Relaxed structures from a DFT study of these cases:
- an O vacancy with 2 N in place of 2 O beside it near the interface of amorphous ZrO2 on amorphous Al2O3
- an O vacancy near the interface of amorphous ZrO2 on amorphous Al2O3

They can include metastable forms and reference structures, such as a clean host or a free molecule. Learned potentials proposed many of the starting structures, and made any amorphous part.

A periodic cell (Al52N2O155Zr40, charge +5, net moment 1 μB), relaxed in HSE06:
249
Lattice="11 0 0 0 11 0 0 0 23.5601" pbc="T T T"
O 6.52 2.654 0.036
O 7.068 7.561 0.033
O 0.61 4.516 0.149
Zr 10.913 6.561 0.118
Al 3.182 7.129 0.123
Zr 4.544 2.213 0.448
Zr 1.062 9.459 0.375
O 9.538 3.129 0.539
O 2.252 0.149 0.619
O 3.6 5.407 0.615
Zr 8.11 1.789 0.837
O 10.055 8.295 1.026
Zr 8.061 9.003 1.04
Zr 4.462 9.948 1.107
O 1.576 7.547 1.33
O 7.309 5.287 1.42
O 4.312 7.733 1.459
O 8.549 10.949 1.48
O 0.772 1.927 1.666
O 6.297 9.801 1.792
Zr 5.205 5.724 1.897
O 4.349 1.036 2.036
O 4.928 3.65 2.028
Zr 10.962 3.792 2.11
O 10.125 5.869 2.07
O 0.704 9.796 2.395
Zr 2.014 0.566 2.742
O 6.981 1.628 2.692
O 3.277 9.835 2.747
Zr 10.583 8.056 3.012
O 1.568 4.323 3.053
O 8.499 8.914 3.113
Zr 8.247 5.372 3.194
Zr 2.887 7.908 3.252
O 3.869 6.13 3.426
O 6.62 6.71 3.378
O 9.415 3.62 3.48
Zr 7.411 10.74 3.452
Zr 5.147 2.367 3.584
O 1.147 7.041 3.976
O 3.224 1.616 4.078
O 9.045 0.735 4.18
O 6.901 3.961 4.153
O 9.34 6.898 4.359
O 6.021 9.526 4.442
O 0.938 0.71 4.467
Zr 2.617 4.933 4.556
O 4.368 3.877 4.763
Zr 7.444 7.888 4.843
Zr 8.306 2.525 4.892
O 10.833 8.949 4.961
O 6.43 1.491 5.206
O 3.355 8.337 5.186
Zr 10.342 10.829 5.493
O 1.743 3.368 5.613
O 8.378 9.727 5.617
O 7.422 5.976 5.766
Zr 2.323 1.382 5.892
Zr 10.954 7.12 5.912
Zr 5.817 4.671 6.02
Zr 4.761 9.402 6.052
O 4.151 0.366 6.189
O 1.683 5.928 6.195
O 9.978 1.873 6.276
O 10.259 5.191 6.29
O 7.74 3.464 6.622
O 4.275 5.923 6.576
O 6.481 8.288 6.633
O 1.33 10.807 6.732
Zr 0.772 4.113 7.176
Zr 5.761 1.362 7.288
O 4.939 3.239 7.305
Zr 8.471 5.27 7.393
O 9.252 7.393 7.356
Zr 7.816 9.6 7.529
O 9.914 10.389 7.587
O 7.761 0.71 7.7
Zr 2.975 6.818 7.695
O 0.727 7.935 7.763
O 1.63 2.327 7.886
O 5.792 10.292 7.863
O 3.706 8.716 8.01
O 6.53 5.18 8.117
Zr 9.495 1.569 8.204
O 10.017 3.662 8.332
Zr 0.804 9.961 8.401
O 1.64 5.369 8.57
O 3.999 1.013 8.679
O 6.229 2.207 9.219
Zr 5.271 4.115 9.191
Zr 10.018 7.483 9.286
O 8.931 5.743 9.391
Zr 4.29 10.166 9.375
O 10.975 0.703 9.459
O 4.178 6.026 9.465
O 8.415 8.854 9.491
Zr 2.428 1.851 9.665
O 2.248 10.498 9.767
O 3.324 3.65 9.984
O 9.078 2.214 10.207
O 0.128 8.915 10.164
Zr 9.807 4.178 10.346
O 2.32 7.399 10.329
Zr 2.12 5.354 10.504
O 6.115 10.541 10.517
O 0.828 3.64 10.574
O 10.932 6.086 10.909
Zr 6.066 1.527 11.03
O 6.053 3.868 11.086
Zr 4.43 7.237 11.086
O 3.843 9.144 11.204
Zr 7.536 9.297 11.25
O 4.118 1.335 11.3
Zr 10.311 0.87 11.364
O 6.326 7.804 11.429
Zr 1.697 9.053 11.52
O 1.586 1.44 11.561
O 8.277 0.304 12.041
O 8.701 4.228 12.074
O 3.424 5.962 12.236
Al 1.14 3.063 12.264
N 9.363 7.996 12.3
O 0.069 10.284 12.342
Al 7.028 3.931 12.511
O 10.537 2.444 12.64
Al 3.008 1.179 12.745
Al 10.959 6.394 12.715
O 6.624 2.212 12.972
O 0.691 4.693 13.018
O 1.342 7.505 12.965
N 8.7 8.533 13.075
O 2.295 10.487 13.303
O 2.423 2.864 13.465
Al 9.845 3.982 13.562
Al 8.216 1.129 13.709
O 4.392 0.67 13.815
O 9.581 5.837 13.797
O 6.734 4.862 13.95
Al 2.97 6.693 13.862
O 3.8 8.308 14.084
Al 0.521 10.629 14.069
O 9.699 0.349 14.389
Al 5.653 1.667 14.431
O 8.812 2.716 14.354
Al 3.738 10.076 14.442
Al 7.976 5.955 14.547
O 4.546 6.081 14.696
Al 1.659 4.016 14.791
O 7.011 0.688 14.932
O 0.871 1.145 15.08
Al 10.267 2.016 15.227
O 2.07 5.765 15.156
O 6.999 7.298 15.155
O 10.851 3.807 15.252
Al 5.485 4.774 15.298
Al 5.108 7.729 15.291
O 0.058 9.469 15.316
O 5.224 3.019 15.449
O 5.301 9.591 15.616
O 2.99 10.714 15.913
O 8.415 5.142 16.043
O 8.167 9.571 16.041
Al 9.686 10.522 16.091
Al 2.206 1.279 16.235
O 2.362 3.111 16.154
Al 6.687 10.614 16.326
Al 8.144 7.875 16.443
O 9.813 7.212 16.453
Al 10.127 5.24 16.603
O 9.682 1.268 16.709
Al 0.072 8.44 16.744
O 5.264 0.739 16.925
O 4.364 7.558 16.904
O 5.88 4.994 17.046
Al 2.203 6.195 16.95
Al 5.476 2.453 17.193
Al 4.204 10.246 17.194
O 7.201 2.84 17.45
O 0.64 5.494 17.42
O 1.624 7.861 17.352
Al 7.614 4.614 17.529
O 10.358 9.839 17.66
Al 8.425 1.647 17.833
O 7.588 0.113 17.914
O 2.531 1.475 17.93
O 7.281 7.398 17.877
Al 2.574 3.328 17.957
O 3.164 5.157 17.994
O 9.558 4.375 18.118
Al 5.532 7.756 18.17
O 5.543 9.529 18.307
O 4.417 3.145 18.413
O 2.912 10.046 18.428
Al 4.866 4.971 18.599
Al 2.067 8.619 18.904
O 1.153 3.539 19.067
Al 0.115 5.017 19.166
O 7.539 5.114 19.232
Al 6.915 10.188 19.264
Al 10.633 10.434 19.326
O 8.971 2.127 19.384
O 5.202 6.587 19.409
Al 2.609 0.494 19.496
Al 7.917 6.948 19.582
O 0.792 0.669 19.735
O 9.645 6.831 19.681
O 0.547 8.982 19.738
Al 8.75 3.897 19.825
O 7.537 8.757 20.03
O 1.067 6.254 20.098
O 2.944 7.948 20.235
O 2.687 2.033 20.444
Al 0.916 2.359 20.383
O 5.203 4.391 20.397
O 6.611 0.488 20.459
O 9.345 10.832 20.457
Al 10.926 7.555 20.571
Al 3.858 3.245 20.741
O 10.257 4.207 20.715
Al 8.174 1.368 20.798
O 3.664 10.636 20.807
Al 2.575 6.33 21.048
O 7.793 3.148 21.177
Al 5.528 6.013 21.18
O 7.186 6.738 21.276
O 2.857 4.551 21.409
Al 5.179 0.24 21.541
Al 3.865 8.873 21.457
O 4.947 2.259 21.735
Al 7.121 8.478 21.8
O 5.557 9.333 21.797
Al 6.3 3.436 21.96
O 4.197 6.94 21.979
O 0.378 2.419 22.104
Al 9.533 10.662 22.208
O -0.001 8.071 22.273
O 8.526 1.071 22.517
Al 10.242 3.846 22.541
O 8.403 9.412 22.617
O 6.105 5.037 22.658
O 1.828 6.362 22.694
O 9.308 5.522 22.883
O 0.054 10.944 23.013
O 3.018 8.919 23.11
Al 2.37 4.545 23.164
Al 7.574 5.886 23.231
O 5.003 0.329 23.292
Al 1.19 1.519 23.485
O 2.676 2.773 23.472

A periodic cell (Al52N2O155Zr40, charge +4), relaxed in HSE06:
249
Lattice="11 0 0 0 11 0 0 0 23.5601" pbc="T T T"
O 6.517 2.676 0.029
O 7.072 7.579 0.041
O 0.605 4.534 0.15
Zr 10.907 6.577 0.121
Al 3.172 7.144 0.124
Zr 1.052 9.478 0.392
Zr 4.543 2.239 0.454
O 9.534 3.144 0.542
O 2.241 0.166 0.624
O 3.588 5.421 0.615
Zr 8.104 1.806 0.842
O 10.047 8.305 1.039
Zr 8.059 9.026 1.061
Zr 4.454 9.966 1.108
O 1.569 7.556 1.322
O 7.302 5.3 1.432
O 4.307 7.743 1.46
O 8.546 10.965 1.482
O 0.774 1.946 1.673
O 6.285 9.815 1.812
Zr 5.194 5.742 1.908
O 4.331 1.058 2.036
O 4.926 3.666 2.033
Zr 10.96 3.814 2.121
O 10.124 5.879 2.075
O 0.699 9.801 2.405
O 6.964 1.631 2.678
O 3.267 9.848 2.739
Zr 2.013 0.583 2.754
Zr 10.574 8.049 3.028
O 1.553 4.327 3.089
O 8.489 8.927 3.133
Zr 8.225 5.367 3.219
Zr 2.88 7.918 3.262
O 3.857 6.136 3.43
O 6.607 6.707 3.399
O 9.41 3.615 3.484
Zr 7.381 10.752 3.48
Zr 5.148 2.378 3.593
O 1.148 7.038 3.977
O 3.233 1.61 4.096
O 9.033 0.714 4.202
O 6.899 3.949 4.168
O 9.329 6.888 4.365
O 0.941 0.704 4.48
O 6.028 9.51 4.483
Zr 2.62 4.942 4.591
O 4.369 3.881 4.768
Zr 8.309 2.518 4.911
Zr 7.444 7.89 4.874
O 10.834 8.93 4.972
O 6.445 1.451 5.18
O 3.351 8.359 5.175
Zr 10.342 10.808 5.512
O 1.773 3.353 5.633
O 8.395 9.688 5.665
O 7.415 5.961 5.784
Zr 2.334 1.357 5.913
Zr 10.942 7.094 5.932
Zr 5.782 4.691 6.058
Zr 4.758 9.366 6.106
O 4.168 0.333 6.182
O 1.657 5.909 6.217
O 9.988 1.857 6.288
O 10.24 5.148 6.28
O 7.735 3.431 6.636
O 4.228 5.925 6.565
O 6.491 8.266 6.673
O 1.339 10.774 6.733
Zr 0.752 4.077 7.177
Zr 5.761 1.336 7.29
O 4.936 3.205 7.305
Zr 8.461 5.239 7.412
O 9.288 7.34 7.367
Zr 7.821 9.579 7.581
O 9.929 10.378 7.604
O 7.771 0.69 7.697
Zr 2.926 6.799 7.767
O 0.767 7.917 7.758
O 1.605 2.287 7.885
O 5.802 10.281 7.893
O 6.507 5.138 8.124
O 3.743 8.679 8.069
Zr 9.499 1.542 8.22
O 9.995 3.629 8.338
Zr 0.821 9.942 8.419
O 3.981 0.981 8.647
O 1.599 5.309 8.588
O 6.215 2.132 9.235
Zr 5.268 4.049 9.227
Zr 10.035 7.446 9.312
O 8.919 5.71 9.403
O 4.121 5.921 9.414
Zr 4.344 10.175 9.444
O 10.972 0.68 9.487
O 8.474 8.806 9.49
Zr 2.422 1.807 9.659
O 2.266 10.484 9.772
O 3.318 3.589 10.04
O 9.041 2.179 10.228
O 2.321 7.352 10.245
O 0.16 8.892 10.16
Zr 9.81 4.148 10.354
Zr 2.09 5.303 10.539
O 0.809 3.569 10.553
O 6.188 10.465 10.557
O 10.954 6.044 10.867
Zr 6.191 1.418 11.046
Zr 4.4 7.196 10.98
O 6.12 3.881 11.062
O 6.294 7.698 11.071
O 3.819 9.101 11.229
O 4.2 1.225 11.281
Zr 7.629 9.077 11.339
Zr 10.293 0.837 11.39
Zr 1.699 9.032 11.527
O 1.623 1.406 11.563
O 8.277 0.278 12.082
O 8.755 4.254 12.103
O 3.437 5.961 12.215
N 9.287 7.751 12.209
Al 1.159 3.025 12.258
O 0.068 10.254 12.36
Al 7.065 3.959 12.503
O 10.552 2.416 12.649
Al 3.056 1.155 12.721
Al 10.913 6.425 12.684
O 1.349 7.5 12.917
N 8.285 7.706 12.907
O 6.654 2.235 12.974
O 0.778 4.688 12.951
O 2.307 10.487 13.315
O 2.459 2.832 13.452
Al 9.876 3.981 13.597
Al 8.229 1.14 13.727
O 4.412 0.676 13.836
Al 2.998 6.691 13.845
O 6.801 4.977 13.884
O 9.738 5.783 13.921
O 3.781 8.323 14.133
Al 0.538 10.625 14.077
O 9.707 0.346 14.398
Al 5.669 1.7 14.421
O 8.829 2.717 14.373
Al 8.029 6.197 14.379
Al 3.736 10.089 14.467
O 4.562 6.096 14.691
Al 1.698 4.023 14.755
O 7.012 0.701 14.936
O 0.88 1.136 15.091
O 2.091 5.779 15.139
Al 10.29 2.014 15.231
O 10.906 3.77 15.219
O 6.913 7.338 15.246
Al 5.601 4.851 15.264
Al 5.082 7.742 15.333
O 0.061 9.472 15.325
O 5.293 3.085 15.411
O 5.279 9.615 15.669
O 2.989 10.741 15.93
O 8.377 5.278 15.988
O 8.159 9.582 16.046
O 2.401 3.127 16.135
Al 9.684 10.53 16.093
Al 2.215 1.308 16.23
Al 6.682 10.639 16.328
Al 10.102 5.332 16.529
O 9.791 7.273 16.481
Al 8.102 7.883 16.484
O 9.684 1.275 16.712
Al 0.07 8.467 16.764
O 5.269 0.796 16.925
Al 2.223 6.228 16.931
O 4.319 7.549 16.938
O 5.886 5.019 17.049
Al 5.497 2.523 17.16
Al 4.202 10.312 17.215
O 7.226 2.885 17.425
O 0.63 5.539 17.365
O 1.621 7.888 17.365
Al 7.641 4.674 17.492
O 10.357 9.868 17.671
Al 8.42 1.671 17.819
O 7.577 0.135 17.919
O 2.529 1.504 17.93
Al 2.582 3.355 17.94
O 7.247 7.445 17.928
O 3.154 5.177 17.997
O 9.549 4.428 18.065
Al 5.493 7.785 18.195
O 5.514 9.56 18.342
O 4.427 3.174 18.401
O 2.902 10.084 18.443
Al 4.867 4.995 18.587
Al 2.063 8.651 18.909
O 1.144 3.57 19.032
Al 0.113 5.052 19.108
O 7.543 5.146 19.218
Al 6.907 10.212 19.275
Al 10.628 10.467 19.332
O 8.963 2.156 19.372
O 5.173 6.602 19.424
Al 2.593 0.534 19.503
Al 7.907 6.977 19.596
O 0.777 0.713 19.737
O 9.636 6.862 19.684
Al 8.745 3.926 19.805
O 0.543 9.015 19.751
O 1.063 6.279 20.075
O 7.54 8.796 20.057
O 2.935 7.981 20.244
O 2.669 2.077 20.439
Al 0.894 2.414 20.371
O 5.213 4.404 20.404
O 6.607 0.516 20.467
O 9.341 10.866 20.465
Al 10.922 7.577 20.569
Al 3.858 3.27 20.736
O 10.265 4.212 20.69
Al 8.174 1.398 20.795
O 3.651 10.672 20.823
Al 2.567 6.353 21.038
O 7.795 3.179 21.172
Al 5.516 6.033 21.187
O 7.17 6.764 21.279
O 2.857 4.576 21.402
Al 5.173 0.27 21.549
Al 3.854 8.904 21.468
O 4.939 2.278 21.735
Al 7.114 8.502 21.817
O 5.547 9.357 21.809
Al 6.296 3.46 21.951
O 4.187 6.962 21.985
O 0.372 2.442 22.105
Al 9.521 10.687 22.216
O 10.983 8.081 22.275
O 8.518 1.1 22.517
Al 10.231 3.862 22.538
O 8.394 9.439 22.634
O 6.1 5.058 22.665
O 1.818 6.379 22.685
O 9.299 5.531 22.879
O 0.044 10.962 23.02
O 3.009 8.939 23.118
Al 2.362 4.563 23.157
Al 7.568 5.901 23.248
O 5.005 0.354 23.301
Al 1.183 1.538 23.488
O 2.673 2.792 23.468

A periodic cell (Al52N2O155Zr40, charge +4), relaxed in HSE06:
249
Lattice="11 0 0 0 11 0 0 0 23.5601" pbc="T T T"
O 6.525 2.677 0.021
O 7.089 7.583 0.031
O 0.622 4.533 0.144
Zr 10.928 6.577 0.127
Al 3.193 7.142 0.126
Zr 1.071 9.479 0.385
Zr 4.556 2.231 0.451
O 9.546 3.15 0.541
O 2.261 0.167 0.611
O 3.614 5.416 0.61
Zr 8.116 1.815 0.833
O 10.062 8.305 1.037
Zr 8.077 9.028 1.052
Zr 4.473 9.96 1.106
O 1.59 7.563 1.324
O 7.328 5.312 1.429
O 4.334 7.737 1.458
O 8.562 10.974 1.476
O 0.788 1.943 1.663
O 6.304 9.813 1.806
Zr 5.225 5.728 1.898
O 4.346 1.044 2.03
O 4.948 3.657 2.037
Zr 10.99 3.811 2.118
O 10.153 5.881 2.075
O 0.7 9.827 2.385
Zr 2.029 0.579 2.743
O 6.978 1.637 2.668
O 3.276 9.835 2.732
Zr 10.598 8.079 3.031
O 1.597 4.328 3.058
O 8.512 8.946 3.126
Zr 8.279 5.391 3.211
Zr 2.925 7.905 3.271
O 3.897 6.121 3.42
O 6.646 6.707 3.419
O 9.452 3.628 3.489
Zr 7.418 10.767 3.464
Zr 5.166 2.353 3.595
O 1.174 7.082 3.982
O 3.25 1.604 4.086
O 9.046 0.743 4.213
O 6.968 4 4.187
O 9.358 6.918 4.367
O 0.96 0.7 4.466
O 6.064 9.547 4.485
Zr 2.692 4.883 4.568
O 4.432 3.852 4.772
Zr 8.346 2.553 4.93
Zr 7.478 7.911 4.873
O 10.856 8.957 4.965
O 6.461 1.502 5.192
O 3.42 8.351 5.179
Zr 10.364 10.824 5.507
O 1.781 3.323 5.603
O 8.44 9.689 5.667
Zr 2.341 1.357 5.913
O 7.485 6.03 5.86
Zr 0.051 7.11 5.93
Zr 5.854 4.722 6.05
O 1.701 5.838 6.141
Zr 4.802 9.389 6.111
O 4.182 0.348 6.183
O 10.027 1.911 6.284
O 10.252 5.201 6.29
O 4.277 5.934 6.48
O 7.777 3.479 6.655
O 6.538 8.316 6.684
O 1.294 10.839 6.751
Zr 0.757 4.086 7.135
Zr 5.759 1.373 7.29
O 4.945 3.239 7.296
O 1.171 8.026 7.428
Zr 8.509 5.251 7.477
Zr 7.821 9.667 7.585
O 9.921 10.399 7.607
O 7.794 0.764 7.666
Zr 2.962 6.827 7.665
O 9.506 7.331 7.656
O 1.585 2.313 7.883
O 5.824 10.343 7.905
O 6.507 5.165 8.112
O 3.877 8.651 8.082
Zr 9.547 1.565 8.213
O 10.011 3.679 8.359
Zr 0.795 9.839 8.362
O 1.618 5.345 8.523
O 3.943 0.98 8.653
O 6.186 2.157 9.239
Zr 5.252 4.081 9.2
O 4.114 5.938 9.405
Zr 4.314 10.168 9.428
O 10.986 0.674 9.49
O 8.745 5.616 9.546
O 8.295 8.954 9.545
Zr 2.366 1.791 9.656
Zr 9.685 7.438 9.667
O 2.222 10.419 9.724
O 3.302 3.585 9.971
O 0.12 8.772 10.071
O 9.051 2.159 10.213
O 2.296 7.357 10.266
Zr 9.792 4.101 10.397
Zr 2.096 5.29 10.448
O 0.833 3.564 10.558
O 6.075 10.525 10.615
O 10.921 5.978 10.906
Zr 4.367 7.203 10.983
Zr 6.052 1.49 11.062
O 6.047 3.868 11.082
O 6.244 7.743 11.168
O 3.777 9.113 11.239
O 4.085 1.281 11.285
Zr 10.292 0.819 11.376
Zr 7.513 9.198 11.413
Zr 1.676 8.994 11.488
O 1.553 1.375 11.577
O 8.258 0.262 12.101
O 8.703 4.229 12.126
N 9.178 7.715 12.114
O 3.416 5.955 12.209
Al 1.134 3.019 12.264
O 0.032 10.2 12.327
Al 7.014 3.962 12.511
O 10.507 2.434 12.617
Al 2.993 1.141 12.742
Al 10.938 6.354 12.703
O 1.318 7.483 12.919
N 8.266 7.778 12.919
O 6.615 2.237 12.985
O 0.745 4.653 13.012
O 2.267 10.473 13.322
O 2.425 2.809 13.459
Al 9.83 3.967 13.611
Al 8.21 1.128 13.725
O 4.389 0.657 13.817
Al 2.982 6.677 13.84
O 6.778 4.979 13.897
O 9.701 5.786 13.898
O 3.759 8.31 14.136
Al 0.506 10.597 14.059
O 9.695 0.331 14.39
Al 5.639 1.68 14.431
O 8.809 2.693 14.389
Al 8.011 6.19 14.399
Al 3.706 10.076 14.462
O 4.539 6.085 14.7
Al 1.658 4.02 14.757
O 6.991 0.682 14.928
O 0.858 1.123 15.083
O 2.067 5.773 15.14
Al 10.272 1.999 15.241
O 10.863 3.77 15.25
Al 5.575 4.839 15.272
O 6.896 7.328 15.256
Al 5.062 7.733 15.336
O 0.043 9.454 15.32
O 5.269 3.072 15.419
O 5.263 9.605 15.668
O 2.977 10.738 15.928
O 8.37 5.261 15.988
O 8.148 9.572 16.043
O 2.368 3.121 16.134
Al 9.675 10.513 16.092
Al 2.193 1.299 16.228
Al 6.671 10.626 16.328
Al 10.097 5.298 16.537
O 9.779 7.256 16.478
Al 8.094 7.875 16.487
O 9.672 1.254 16.715
Al 0.06 8.449 16.761
O 5.258 0.788 16.92
Al 2.211 6.219 16.931
O 4.31 7.543 16.944
O 5.877 5.007 17.052
Al 5.484 2.513 17.168
Al 4.193 10.301 17.208
O 7.215 2.874 17.428
O 0.62 5.533 17.375
O 1.614 7.881 17.363
Al 7.633 4.662 17.494
O 10.349 9.853 17.669
Al 8.41 1.66 17.82
O 7.567 0.126 17.915
O 2.522 1.498 17.926
Al 2.568 3.349 17.938
O 7.242 7.435 17.93
O 3.149 5.167 17.99
O 9.54 4.409 18.067
Al 5.488 7.777 18.197
O 5.512 9.552 18.34
O 4.417 3.165 18.413
O 2.899 10.076 18.44
Al 4.86 4.989 18.59
Al 2.062 8.642 18.906
O 1.137 3.566 19.035
Al 0.106 5.052 19.119
O 7.544 5.142 19.217
Al 6.905 10.203 19.274
Al 10.629 10.458 19.327
O 8.963 2.147 19.368
O 5.166 6.593 19.425
Al 2.594 0.526 19.5
Al 7.918 6.97 19.592
O 0.779 0.704 19.733
O 9.648 6.845 19.677
O 0.543 9.008 19.748
Al 8.744 3.917 19.802
O 7.557 8.791 20.05
O 1.071 6.273 20.082
O 2.939 7.979 20.242
O 2.67 2.069 20.437
Al 0.896 2.404 20.369
O 5.225 4.396 20.407
O 6.612 0.512 20.463
O 9.346 10.863 20.46
Al 10.929 7.57 20.571
Al 3.863 3.261 20.726
O 10.261 4.21 20.69
Al 8.177 1.393 20.792
O 3.658 10.668 20.817
Al 2.578 6.351 21.039
O 7.793 3.172 21.164
Al 5.527 6.03 21.186
O 7.18 6.762 21.272
O 2.869 4.573 21.396
Al 5.179 0.268 21.544
Al 3.865 8.9 21.463
O 4.943 2.271 21.73
Al 7.127 8.501 21.811
O 5.559 9.354 21.794
Al 6.296 3.461 21.943
O 4.2 6.961 21.981
O 0.381 2.442 22.102
Al 9.536 10.69 22.21
O 10.998 8.077 22.274
O 8.533 1.103 22.512
Al 10.245 3.866 22.537
O 8.408 9.443 22.627
O 6.115 5.059 22.665
O 1.838 6.378 22.689
O 9.318 5.537 22.878
O 0.062 10.962 23.009
O 3.031 8.937 23.117
Al 2.381 4.561 23.154
Al 7.587 5.903 23.242
O 5.024 0.347 23.297
Al 1.199 1.537 23.48
O 2.688 2.79 23.465
